Computed values

Q: What does DFT-HSE06 give for MoV3Nb2 [R-3m] (-1% biaxial strain in the (0001) plane)?
A: The energy difference ΔE with respect to the unstrained lattice is 3.176 meV atom⁻¹ and the ⟨σ∥⟩ (tension positive) is -3.258 GPa.

Task: estimate the vdW-DF2 result for BiSnSe3 [R-3] (-0.8% biaxial strain in the (0001) plane).
Answer: energy difference ΔE with respect to the unstrained lattice 0.878 meV atom⁻¹ and ⟨σ∥⟩ (tension positive) -0.518 GPa

Q: What does DFT-PBEsol give for an ultrathin sheet of Sn2HfS6 (+4.8% biaxial strain in its plane)?
A: The energy difference ΔE with respect to the unstrained lattice is 43.25 meV atom⁻¹ and the avg. in-plane σ2D (tension > 0) is 3.403 N/m.

Q: What does DFT (LDA) give for Zn2Rh3Sb [P-3m1] (-1.6% uniaxial strain along [11-20]) (remark: doubtful)?
A: The energy difference ΔE with respect to the unstrained lattice is -0.042 meV atom⁻¹.